Calculated properties

Compound & Case & Theory & Remark & Result \\
\hline
α-cristobalite SiO2(101) with 4.9 single silanols per nm² & reaction O-WCl4* + N2H4 → O-WCl3(NHNH2)* + HCl (co-reactant's ligand exchange; following O-H* + WCl5 → O-WCl4* + HCl; the grafted W is bonded to one O and one OH of the surface), 1.63 nm² cell & RPBE//r²SCAN+rVV10 & not checked against measurements & ΔE$_{ads}$ before reaction (negative if bound) -1.21 eV; reaction energy from separated reactants to separated products, best site found -0.45 eV \\
H/Ge(001)-(2×1) & reaction SnCl2(g) + H* → SnHCl2* (insertion in a surface bond) at a surface Ge atom, surface cell area 2.56 nm² & HSE06-D3(BJ)//r²SCAN+rVV10 & not checked against measurements & ΔE$_{ads}$ before reaction (negative if bound) -0.93 eV; energy of the product relative to the separated reactants -0.87 eV \\
mono-Br-terminated Si(100)-(2×1) (one Br bonded to each dimer atom) & etch step (*Si)2SiBr2 + HBr(g) → (*Si)SiBr3 + *SiH (HBr breaking the Si-Si back bond; once the site has reacted with 1 Br2), surface unit cell of 1.18 nm² & r²SCAN+rVV10 & not checked against measurements; includes the strain of a crowded layer; one ligand starts as a bridge to another atom & adsorption energy of the reactant in the initial state, negative when bound -0.21 eV \\